Calculated properties

When interstitial C segregated to the tetragonal MoSi$_2$(110)/TiN(111) interface with N termination of the TiN (one solute per 0.71 nm² of interface, lattice-matched at 4:9 surface cells with a 0.1° twist, mismatch strain of 0.9% and 0.6% taken up by TiN) is calculated with PBEsol (remark: not checked against measurements; an idealized interface, with no sites tried inside the TiN), the segregation energy from an interstitial site in bulk MoSi2 (negative if bound) (most stable site) is -3.11 eV.
When C11b-MoSi$_2$ (103)[010] STGB with interstitial B (solute coverage of one atom per 0.99 nm²) is calculated with RPBE (remark: not checked against measurements), the segregation energy from an interstitial site in bulk MoSi2 (negative if bound) (most stable site) is -0.96 eV.